Computed values

When Sr2SSe in P4/mmm (-0.75% biaxial strain in the (110) plane) is calculated with optB86b-vdW, the strain energy per atom is 1.432 meV per atom and the direction-averaged in-plane stress σ_ip (positive for tension) is -0.998 GPa.

We ran PET-OMat-S (machine-learned potential) on W2MoGeC4 in P3m1, trigonal ((11-20) in-plane biaxial strain of -0.5%) and found that its strain energy per atom is 0.610 meV per atom and its direction-averaged in-plane stress σ_ip (positive for tension) is -1.487 GPa.